Within r²SCAN on HSE06 geometries, Mn on Si's site in diamond cubic Si (space group Fd-3m) (charge +1, spin 1, about Td symmetry, nucleus: Mn with 4 Si at 2.48 to 2.49 Å, part of the defect and with the most spin) (remark: transition-metal guests' couplings missed their lab check; may be spin-contaminated; the orbital term is left out, and may be large) is found to have an isotropic hyperfine constant a of ⁵⁵Mn of 58.4 MHz and a ⁵⁵Mn anisotropic hyperfine coupling b (A∥ = a + 2b) of 0.00 MHz.